Simulation summary

InGaZnO₄ with an amorphous structure, O atom (bonded to 4 In; 3.67 Å from the defect) at an O vacancy holding one H (charge -1; as H on metal; the missing O was bonded to 2 Ga and 1 Zn; nearest metals In at 2.0 Å, In at 2.1 Å, In at 2.4 Å, Ga at 2.8 Å and Ga at 3.5 Å) by DFT (r2SCAN) (remark: such values missed their lab check; a learned potential made the glass; it may ionize in a larger cell; metals trap two of the electrons, and in HSE06 such forms are almost never as stable as charge +1) -> ¹⁷O quadrupole coupling constant (C_Q) -1.14 MHz, η (EFG) 0.58